{"compound": "(101) surface of α-cristobalite SiO2 bearing 2.4 trimethylsiloxy and 2.4 OH groups per square nanometer", "system": "N atom (in a molecule with no bond to the surface; bonded to 2 C and Sn; accepting an H bond from O) of intact adsorbed Sn(NMe2)4, at a coverage of 0.61/nm²", "method": "r²SCAN+rVV10", "remark": "one of several forms of this termination; at best metastable, as a reacted form is lower", "bond length N-C [Å]": 1.47, "bond length N-Sn [Å]": 2.08, "hydrogen-bond length from H to its acceptor (accepted from O) [Å]": 1.73, "height above the adsorbate-free surface's top heavy atom [Å]": -1.1}
{"compound": "β-Si3N4(0001) with 6.0 NH2 and 6.0 NH per nm²", "system": "N atom (in C2H7NSi; bonded to 2 C and Si) of the adsorbed product of the step N-SiH(NMe2)2* + H → N-SiH(NMe2)* + HNMe2 (earlier: SiH(NMe2)3 binds at N-H and loses NMe2 as HNMe2), coverage 0.67 per nm²", "method": "r²SCAN+rVV10", "remark": "the product may have lower forms", "bond length N-C [Å]": 1.45, "bond length N-Si [Å]": 1.74, "height above the adsorbate-free surface's top heavy atom [Å]": 2.5}
{"compound": "clean (111) surface of palladium", "system": "N atom (bonded to 2 C, and to Pd of the surface) of intact adsorbed pyridine, at a coverage of 0.95/nm²", "method": "r²SCAN+rVV10", "bond length N-C [Å]": 1.38, "bond length N-Pd (to the surface) [Å]": 2.14, "height above the adsorbate-free surface's top heavy atom [Å]": 2.1}
{"compound": "a-InGaZnO4 functionalized with OH at 6.9 groups/nm²", "system": "N atom (in C7H12NOZr; bonded to 2 C and Zr, and to Ga of the surface) of the adsorbed product of the step O-Zr(C5H5)(NMe2)2* + H2O → O-Zr(C5H5)(NMe2)(OH)* + HNMe2 (earlier: ZrCp(NMe2)3 binds at O-H and loses NMe2 as HNMe2), at a coverage of 0.86/nm²", "method": "r²SCAN+rVV10", "remark": "one small patch, and a learned potential made the glass; the surface is metastable, as it has a lower form; the product may have lower forms", "bond length N-C [Å]": 1.48, "bond length N-Zr [Å]": 2.40, "bond length N-Ga (to the surface) [Å]": 1.96, "height above the adsorbate-free surface's top heavy atom [Å]": 0.8}
{"compound": "4H-CSi", "space_group": "P63mc", "system": "defect pair of a titanium substitutional on silicon and a nitrogen interstitial defect (Ti_{Si}–N_{i}), 4H, q = +2, Cs symmetry", "method": "r²SCAN", "bond length N-C (at the defect) [Å]": 1.263, "net spin moment [μB]": 1}
{"compound": "clean (111) surface of aluminum", "system": "N atom (bonded to 2 C and Ti, and to Al of the surface; one of 2 alike) of intact adsorbed Ti(NMe2)4, at a coverage of 0.91/nm²", "method": "r²SCAN+rVV10", "remark": "partly dissociated, with a bond stretched by over 18%", "bond length N-C [Å]": 1.47, "bond length N-Ti [Å]": 2.29, "bond length N-Al (to the surface) [Å]": 1.97, "height above the adsorbate-free surface's top heavy atom [Å]": 2.5}
{"compound": "clean (111) surface of rhodium", "system": "N atom (bonded to 2 C and Hf) of intact adsorbed HfCp(NMe2)3, at a coverage of 1.01/nm²", "method": "r²SCAN+rVV10", "remark": "partly dissociated, with a bond stretched by over 18%", "bond length N-C [Å]": 1.45, "bond length N-Hf [Å]": 2.11, "height above the adsorbate-free surface's top heavy atom [Å]": 4.5}
{"compound": "bare bixbyite In2O3(111)", "system": "N atom (bonded to 2 C and Hf, and to In of the surface; one of 2 alike) of intact adsorbed Hf(NMe2)4, coverage 0.56 per nm²", "method": "r²SCAN+rVV10", "bond length N-C [Å]": 1.47, "bond length N-Hf [Å]": 2.22, "bond length N-In (to the surface) [Å]": 2.30, "height above the adsorbate-free surface's top heavy atom [Å]": 1.2}